Calculated properties

- a-InGaZnO4:O_i, site whose relaxed q = 0 state is a peroxy group, bonds in Å: first O to Ga 1.91 and 2.08, second O to Zn 2.00 and In 2.17: HISS (remark: a learned potential made the glass; not checked against measurements, and a related check on crystals missed; a single hole may be bound too weakly; one site in one model; includes a lasting rearrangement of the glass; a lower form of another sort isn't counted) (-/2-) level's depth below the conduction band minimum 2.03 eV, (-/2-) level relative to the valence band maximum 1.26 eV
- one H atom captured in an O vacancy in a-InGaZnO_x (In:Ga:Zn = 3:1:2), per-site values, averaged: HSE06 (relaxed in HSE06) (remark: a learned potential made the glass; not checked against measurements; the RPA puts such levels lower in energy; leaves out sites that trap nothing, so probably too deep for the whole film; some of its traps are shallow in r2SCAN, and may ionise in a larger cell) (+/-) level's depth below the conduction band minimum -0.92 eV
- interstitial O in amorphous In-Ga-Zn-O with an In:Ga:Zn atomic ratio of 4:1:1, site that at defect charge 0 hosts a peroxo group, with two O–In bonds of 2.10 and 2.37 Å from one O and two of 2.23 and 2.28 Å from the other: r2SCAN (remark: a learned potential made the glass; not checked against measurements, and a related check on crystals missed; the RPA puts such levels lower in energy; one site in one model) (0/2-) level's depth below the conduction band minimum 0.83 eV
- N_O defect in a-In-Ga-Zn-O with a cation ratio of In:Ga:Zn = 10:1:1, site: O, original bonds: O–Ga 1.84 Å, O–Ga 1.86 Å, O–Zn 1.94 Å: DD-PBE0 (remark: a learned potential made the glass; not checked against measurements, and a related check on crystals missed; a single hole may be bound too weakly; one site in one model; includes a lasting rearrangement of the glass) (+/0) level's depth below the conduction band minimum 0.31 eV, (0/-) level's depth below the conduction band minimum 0.26 eV, (+/0) level relative to the valence band maximum 2.50 eV, (0/-) level relative to the valence band maximum 2.55 eV
- V_O in a-In-Ga-Zn-O (In:Ga:Zn = 4:2:3), S5 (168-atom structural model): HSE06 (relaxed in HSE06) (remark: a learned potential made the glass; not checked against measurements; the RPA puts such levels lower in energy) energy of the conduction band minimum relative to the (+2/0) transition level, between each charge state's most favourable site -0.25 eV
- O interstitial in amorphous In-Ga-O (In:Ga = 1:2), at a site where it rests at charge 0 as a peroxide ion, with O bonded to Ga at 1.95 Å, In at 2.31 Å, In at 2.54 Å, and O bonded to In at 2.19 Å, In at 2.22 Å, In at 2.49 Å: DD-PBE0 (remark: a learned potential made the glass; not checked against measurements, and a related check on crystals missed; one site in one model) (0/2-) level's depth below the conduction band minimum 1.85 eV, (0/2-) level relative to the valence band maximum 2.07 eV
- H interstitial in amorphous In-Zn-O (In:Zn = 1:1), S3 (162-atom structural model): DD-PBE0 (remark: a learned potential made the glass; not checked against measurements) (+1/-1) transition level below the conduction band minimum (most stable site for each charge state, hydride only for charge -1) -1.02 eV, energy of the conduction band minimum relative to the (+1/-1) transition level, between each charge state's most favourable site -0.80 eV
- vacancy of N beside a vacancy of N in free-standing monolayer h-BN: r2SCAN+rVV10+SOC (remark: the conduction band edge is a weakly bound state; such values missed their lab check) (2+/+) level's depth below the conduction band minimum 6.82 eV, (+/0) level's depth below the conduction band minimum 4.85 eV, (0/-) level's depth below the conduction band minimum 1.37 eV